Ce-doped MgZnO₂ (Pmc2₁), 6.25% Ce_Zn, 1.3×10²¹ cm⁻³, ordered alloy, periodic array of neutral dopants, at the undoped r2SCAN lattice, no spin-orbit coupling | TASK on r2SCAN geometries (remark: not checked against measurements) | mean energy of the minority-spin Ce f level in the conduction band (above the valence band edge) 6.10 eV | bottom of the minority-spin Ce f level in the conduction band (above the valence band edge) 5.60 eV | top of the minority-spin Ce f level in the conduction band (above the valence band edge) 6.90 eV | filling of the minority-spin Ce f level in the conduction band 0.0 % | share on Ce of the minority-spin Ce f level in the conduction band 86 %